DFT results

Mg$_{4}$Gd$_{3}$Sr$_{2}$ (I4/mmm); PBE; density 4.22 g/cm³; energy above competing phases 20 meV/atom; cohesive energy 2.32 eV/atom; states at Fermi level 1.29 per eV per atom
RbPt4Sb2 (C2/m); r2SCAN+rVV10; net moment 0.00 μB/atom